With r2SCANh, we obtain for Hf11SnN16 (P-4, tetragonal) a formation energy from the elements of -1.59 eV per atom.

Calculations on the (11-20) surface of ScRhZrRuTe2 (R3m) with r2SCAN (remark: on (11−20), C next to Ru and Zr, H to Ru) yield a r²SCAN barrier height Eb for dissociative chemisorption of gaseous CH4 of 0.28 eV, a r2SCAN CH4* dissociation barrier of 0.53 eV and a r2SCAN TS energy for CH4 dissociation relative to the gas-phase molecule and clean surface of 0.28 eV.

With r2SCAN+rVV10, we obtain for CaHf2N3 (C2/m, monoclinic) a crystallographic density Dx of 9.95 g/cm3, a decomposition energy ΔEd (compound minus competing phases) of 19 meV/atom, a cohesive energy (E_coh) of 6.95 eV per atom and a N(EF) of 0.18 per eV per atom.

With r2SCAN, we obtain for the (0001) surface of BiHf3N2 (P63/mmc) a γ_surf of 0.04 J/m^2.